DFT results

With DFT-PBEsol, we obtain for LaInGa [P-6m2] (ε_biax = -1.5% in the (10-10) plane) a lattice parameter c of 4.312 Å, a mass per unit volume of 7.115 g/cm3, an average nearest-neighbor distance of 2.844 Å, a minimum first-shell distance around In of 2.589 Å, a longest In–X distance (X = first-shell neighbor) of 2.609 Å and a strain along the (10-10) plane normal of 0.897 %.